Compound  Symmetry  observed  Theory  Bulk elastic modulus [GPa]
Cs2F6KPb  Fm-3m  -  r2SCAN meta-GGA  33
orthorhombic potassium cyanide  Pmmn  KCN (cubic, Fm-3m): bulk modulus 14.3 GPa (single crystal, 298 K, derived from single-crystal elastic constants)  r2SCAN meta-GGA  18
AlIrNiZn  R-3m  -  r2SCAN meta-GGA  203
F6LaLu  P21/m  -  r2SCAN meta-GGA  105